Computed values

DFT-HSE06 predicts that Zr on Hf's site next to interstitial H in monoclinic HfO2 (P21/c) (net spin 0 μB at charge +1 and 1 μB at charge 0) (remark: one charge is never the lowest (negative U); such energies were too low in their lab check) has a Franck-Condon photoionization energy for electron release from charge 0 of 1.54 eV.